Calculated properties

WC predicts that WRu2Zn [P4/mmm] has a Debye temperature Θ_D from the average sound velocity of 366.5 K.

WC predicts that SrCuCrS3 [P21/m] (spins up-up-down-down) has a net magnetic moment μ of 0.00 Bohr magnetons per atom.